First-principles data

Compound  Symmetry  Case  Method  Remark  Result
Cd4S3Te  Cm  (010) surface, 10.6 Å film  HSE06 hybrid DFT  -  mean NN distance 2.541 Å; vertical distance between the film's topmost and bottommost nuclei 9.603 Å; shortest interatomic distance d_min 2.438 Å
Co2Cu2Ni  No. 107  (110)-oriented surface, 5.2-Å-thick slab  DFT (PBEsol)  -  mean NN distance 2.404 Å; vertical distance between the film's topmost and bottommost nuclei 3.499 Å; shortest interatomic distance d_min 2.358 Å
diterbium trioxide  No. 164  (0001)-oriented surface, 5.8-Å-thick slab  DFT (PBEsol)  -  mean NN distance 2.277 Å; vertical distance between the film's topmost and bottommost nuclei 4.123 Å; shortest interatomic distance d_min 2.211 Å
LaNiSi2  -  slab model of the (11-20) surface, thickness t ≈ 8 Å (ordered-cell indices), Ce substitution at the outermost La sites  DFT (PBEsol)  -  mean NN distance 2.474 Å; height difference Δz between the highest and lowest atoms 5.899 Å; nearest-neighbour distance from a substitution site to the rest of the slab 2.963 Å
orthorhombic iron tetraboride  -  (001)-oriented surface, 4.5-Å-thick slab  DFT (PBEsol)  -  mean NN distance 1.720 Å; vertical distance between the film's topmost and bottommost nuclei 2.807 Å; shortest interatomic distance d_min 1.657 Å
In2SSeTe  No. 8  two-dimensional structure, 1-layer slab  rVV10  -  mean NN distance 2.709 Å; height difference Δz between the highest and lowest atoms 6.658 Å; lattice constant a 4.080 Å; b 7.140 Å
InGa2Te3  C2/m  sheet, 2 layers  HSE06+D3  -  mean NN distance 2.617 Å; height difference Δz between the highest and lowest atoms 13.62 Å; average layer spacing d_avg 7.861 Å
BiGaO3  No. 14  (001)-oriented surface, 11.3-Å-thick slab  HSE06 hybrid DFT  -  mean NN distance 1.929 Å; vertical distance between the film's topmost and bottommost nuclei 10.10 Å; shortest interatomic distance d_min 1.819 Å
As3BGa3N  No. 8  (010)-oriented surface, 9.1-Å-thick slab  r2SCAN meta-GGA  -  mean NN distance 2.010 Å; vertical distance between the film's topmost and bottommost nuclei 8.416 Å; shortest interatomic distance d_min 1.397 Å
ordered RbCl0.2I0.8  No. 71  (100)-oriented surface, 10.0-Å-thick slab  r2SCAN meta-GGA  -  mean NN distance 3.480 Å; vertical distance between the film's topmost and bottommost nuclei 7.829 Å; shortest interatomic distance d_min 3.167 Å
calcium carbonate-IIIb  -  (100)-oriented surface, 8.7-Å-thick slab  DFT (PBEsol)  -  mean NN distance 1.483 Å; vertical distance between the film's topmost and bottommost nuclei 6.951 Å; shortest interatomic distance d_min 1.262 Å
CdCu2In2Se5  No. 8  (010)-oriented surface, 6.2-Å-thick slab  r2SCAN meta-GGA  -  mean NN distance 2.439 Å; vertical distance between the film's topmost and bottommost nuclei 4.727 Å; shortest interatomic distance d_min 2.337 Å
AlAs3Ga2  No. 157  (10-10)-oriented surface, 12.0-Å-thick slab  HSE06 hybrid DFT  -  mean NN distance 2.436 Å; vertical distance between the film's topmost and bottommost nuclei 10.44 Å; shortest interatomic distance d_min 2.404 Å
Al4Cu3Mn  No. 123  (110)-oriented surface, 6.2-Å-thick slab  r2SCAN meta-GGA  -  mean NN distance 2.539 Å; vertical distance between the film's topmost and bottommost nuclei 4.394 Å; shortest interatomic distance d_min 2.488 Å
MnIr2Co  I-4m2  (100) surface, 7.3 Å film  DFT (PBEsol)  doubtful  mean NN distance 2.514 Å; vertical distance between the film's topmost and bottommost nuclei 5.610 Å; shortest interatomic distance d_min 2.452 Å
MgBe2P2  P-3m1  (11-20) surface, 10.9 Å film  HSE06 hybrid DFT  -  mean NN distance 2.245 Å; vertical distance between the film's topmost and bottommost nuclei 9.287 Å; shortest interatomic distance d_min 2.107 Å
IrTiZn2  No. 11  (100)-oriented surface, 9.9-Å-thick slab  r2SCAN meta-GGA  -  mean NN distance 2.469 Å; vertical distance between the film's topmost and bottommost nuclei 8.186 Å; shortest interatomic distance d_min 2.360 Å
CoPt2Zr  -  slab model of the (100) surface, approximately 8 Å in thickness, {110}-oriented in the parent tetragonal frame, nickel in place of the outermost cobalt  DFT (PBEsol)  -  mean NN distance 2.663 Å; height difference Δz between the highest and lowest atoms 5.786 Å; nearest-neighbour distance from a substitution site to the rest of the slab 2.706 Å
Ga2Ir2La  No. 129  (100)-oriented surface, 4.3-Å-thick slab  r2SCAN meta-GGA  -  mean NN distance 2.536 Å; vertical distance between the film's topmost and bottommost nuclei 2.730 Å; shortest interatomic distance d_min 2.457 Å
Zr4NbZn5  P4/mmm  (110) surface, 9.5 Å film  r2SCAN meta-GGA  -  mean NN distance 2.730 Å; vertical distance between the film's topmost and bottommost nuclei 7.683 Å; shortest interatomic distance d_min 2.491 Å
Au3In2Sn  No. 11  (010)-oriented surface, 3.8-Å-thick slab  DFT (PBEsol)  -  mean NN distance 2.717 Å; vertical distance between the film's topmost and bottommost nuclei 2.916 Å; shortest interatomic distance d_min 2.666 Å
Co3Ga2  No. 123  (110)-oriented surface, 5.9-Å-thick slab  DFT (PBEsol)  -  mean NN distance 2.389 Å; vertical distance between the film's topmost and bottommost nuclei 4.431 Å; shortest interatomic distance d_min 2.301 Å
Ag3Sn  Imm2  (100) surface, 6.3 Å film  r2SCAN meta-GGA  -  mean NN distance 2.788 Å; vertical distance between the film's topmost and bottommost nuclei 4.439 Å; shortest interatomic distance d_min 2.748 Å
Ir5MoV4  No. 123  (101)-oriented surface, 5.4-Å-thick slab  r2SCAN meta-GGA  -  mean NN distance 2.468 Å; vertical distance between the film's topmost and bottommost nuclei 4.814 Å; shortest interatomic distance d_min 2.326 Å
neptunium diarsenide  No. 129  (100)-oriented surface, 3.9-Å-thick slab  DFT (PBEsol)  -  mean NN distance 2.670 Å; vertical distance between the film's topmost and bottommost nuclei 2.721 Å; shortest interatomic distance d_min 2.581 Å
rubidium tetrabromoaurate(III)  No. 14  (001)-oriented surface, 17.5-Å-thick slab  HSE06 hybrid DFT  -  mean NN distance 2.638 Å; vertical distance between the film's topmost and bottommost nuclei 16.67 Å; shortest interatomic distance d_min 2.433 Å
Co3IrRu  No. 44  (010)-oriented surface, 3.5-Å-thick slab  DFT (PBEsol)  -  mean NN distance 2.399 Å; vertical distance between the film's topmost and bottommost nuclei 1.669 Å; shortest interatomic distance d_min 2.366 Å
NSc2  No. 166  (11-20)-oriented surface, 4.8-Å-thick slab  r2SCAN meta-GGA  -  mean NN distance 2.071 Å; vertical distance between the film's topmost and bottommost nuclei 3.279 Å; shortest interatomic distance d_min 2.007 Å
Ca2N3Nb  No. 15  (100)-oriented surface, 9.2-Å-thick slab  HSE06 hybrid DFT  -  mean NN distance 2.065 Å; vertical distance between the film's topmost and bottommost nuclei 7.359 Å; shortest interatomic distance d_min 1.897 Å
MgCdSSe  Pm  (010) surface, 6.2 Å film  HSE06 hybrid DFT  -  mean NN distance 2.453 Å; vertical distance between the film's topmost and bottommost nuclei 4.466 Å; shortest interatomic distance d_min 2.370 Å
Au4Pd2Ti  No. 12  (100)-oriented surface, 4.5-Å-thick slab  r2SCAN meta-GGA  -  mean NN distance 2.715 Å; vertical distance between the film's topmost and bottommost nuclei 3.598 Å; shortest interatomic distance d_min 2.683 Å
tungsten(IV) oxide  No. 225  (111)-oriented surface, 14.1-Å-thick slab  r2SCAN meta-GGA  -  mean NN distance 2.085 Å; vertical distance between the film's topmost and bottommost nuclei 12.60 Å; shortest interatomic distance d_min 2.022 Å